Crystal, Symmetry, Case, Theory, Electronic density of states near the Fermi level (within about 0.2 eV) [states/eV per atom]
SrPbCuO3, "Imm2, orthorhombic", under an applied pressure of 2.5 GPa, DFT (PBEsol), 0.125